Calculated properties

When the (001) monoclinic Zn2Y3Si4 surface [C2/m, monoclinic] (d_slab = 15.7 Å) is calculated with r2SCAN, the surface energy per unit area is 1.2 J/m².